Relaxed structures from a DFT study of Mg on Al's site next to Mg on Al's site in AlN (P63mc)

They can include metastable forms, forms that only their symmetry keeps from distorting, and reference structures, such as a clean host or a free molecule. Many lattices were held, and may come from another functional. Learned potentials proposed many of the starting structures, and made any amorphous part.

A supercell with the defect (78 Al, 2 Mg and 80 N atoms, charge +1, net moment 3 μB), relaxed in HSE06:
160
Lattice="-12.4285 0 0 6.2142 -5.3817 9.9579 -1.5536 13.4542 0" pbc="T T T"
Al -12.418 1.794 0.012
Al -9.317 1.797 0.001
Al -3.097 1.791 0.014
Al -7.769 4.485 0
Al -4.668 4.485 0.003
Al -12.421 7.183 0.015
Al -9.32 7.172 0.002
Al -6.216 7.172 0.002
Al -10.872 9.872 0.007
Al -7.766 9.855 0.014
Al -4.657 9.853 0.012
Al -1.554 9.869 0
Al -6.204 12.547 0.01
Al -12.426 12.56 0.002
Al -9.321 12.568 0.006
Al -3.1 12.553 0.015
N -10.874 -0.891 1.896
N -7.759 -0.89 1.899
N -4.66 -0.906 1.908
N -1.559 -0.89 1.902
N -9.317 1.791 1.899
N -6.21 1.798 1.897
N -3.1 1.797 1.908
N 0.003 1.791 1.906
N -10.874 4.472 1.895
N -7.767 4.484 1.902
N -4.658 4.486 1.902
N -1.55 4.469 1.889
N -9.317 7.173 1.899
N -6.214 7.175 1.902
N -3.116 7.179 1.887
N 0.002 7.186 1.947
N -10.868 9.877 1.906
N -7.766 9.864 1.907
N -4.664 9.865 1.904
N -1.567 9.879 1.893
Al -1.57 6.266 2.405
Al -10.869 0.9 2.492
Al -7.76 0.904 2.487
Al -4.659 0.895 2.478
Al -1.552 0.9 2.496
Al -9.315 3.581 2.49
Al -6.213 3.588 2.488
Al -3.111 3.584 2.486
Al 0.006 3.581 2.489
Al -10.858 6.259 2.48
Al -7.764 6.274 2.487
Al -4.664 6.278 2.479
Al -9.318 8.965 2.477
Al -6.214 8.968 2.491
Al -3.111 8.975 2.481
Al -0.011 9.014 2.495
Al -10.87 11.682 2.475
Al -7.766 11.661 2.491
Al -4.66 11.661 2.494
Al -1.558 11.677 2.486
N -1.739 6.166 4.324
N -6.215 -1.795 4.393
N -3.11 -1.785 4.393
N -9.307 -1.747 4.375
N -0.019 -1.738 4.372
N -7.754 0.904 4.388
N -4.664 0.896 4.385
N -1.559 0.914 4.393
N 1.559 0.906 4.392
N -9.302 3.565 4.39
N -6.208 3.59 4.39
N -3.121 3.577 4.387
N 0.005 3.582 4.392
N 1.654 6.197 4.369
N -7.752 6.273 4.391
N -4.663 6.276 4.386
N -9.32 8.963 4.381
N -6.217 8.971 4.391
N -3.122 8.979 4.377
N -0.024 9.129 4.377
Mg 0.011 7.227 4.885
Al 1.563 9.913 4.877
Al -7.754 -0.88 4.974
Al -4.664 -0.894 4.978
Al -1.566 -0.875 4.983
Al 1.548 -0.886 4.97
Al -9.309 1.782 4.981
Al -6.208 1.798 4.979
Al -3.119 1.781 4.982
Al 0.003 1.783 4.981
Al -1.561 4.399 5.004
Al 1.577 4.444 4.985
Al -7.762 4.475 4.979
Al -4.664 4.481 4.986
Al -9.303 7.172 4.985
Al -6.22 7.188 4.985
Al -3.166 7.227 5.012
Al -7.768 9.87 4.969
Al -4.672 9.882 4.978
Al -1.594 9.936 4.966
N -0.125 -3.5 6.825
N 3.309 -3.472 6.803
N -6.209 -3.587 6.871
N -3.133 -3.582 6.876
N -7.752 -0.882 6.88
N -4.666 -0.894 6.88
N -1.576 -0.865 6.88
N 1.548 -0.894 6.875
N -6.209 1.799 6.884
N -3.119 1.794 6.883
N -0.003 1.791 6.881
N 3.115 1.778 6.886
N -1.564 4.45 6.885
N 1.571 4.442 6.882
N -7.762 4.477 6.882
N -4.66 4.49 6.885
N -9.313 7.162 6.886
N -6.212 7.176 6.88
N -3.108 7.181 6.891
N 0.009 6.994 6.966
Mg -0.046 9 7.389
Al -6.207 -1.793 7.47
Al -3.11 -1.786 7.467
Al -0.032 -1.768 7.464
Al 3.112 -1.708 7.493
Al -7.753 0.911 7.48
Al -4.664 0.894 7.476
Al -1.563 0.908 7.474
Al 1.548 0.901 7.467
Al -6.209 3.587 7.476
Al -3.125 3.571 7.482
Al 0.007 3.574 7.481
Al 3.125 3.565 7.473
Al -1.613 6.214 7.509
Al 1.619 6.204 7.504
Al -7.751 6.264 7.474
Al -4.667 6.279 7.481
Al 3.173 8.929 7.505
Al -6.209 8.966 7.476
Al -3.124 8.996 7.471
N -4.658 -4.484 9.369
N -1.552 -4.481 9.367
N 1.576 -4.498 9.431
N 4.671 -4.489 9.378
N -6.212 -1.8 9.366
N -3.106 -1.793 9.367
N -0.001 -1.788 9.367
N 3.106 -1.792 9.372
N -4.664 0.897 9.381
N -1.555 0.9 9.373
N 1.552 0.896 9.367
N 4.669 0.897 9.388
N -6.21 3.59 9.38
N -3.109 3.587 9.378
N 0.001 3.586 9.375
N 3.111 3.585 9.369
N -7.763 6.28 9.368
N -4.657 6.283 9.374
N -1.557 6.271 9.386
N 1.569 6.264 9.385
Al 0.005 -3.585 9.95
Al 3.101 1.793 9.945
Al -4.658 -0.903 9.955
Al 4.669 -0.907 9.952
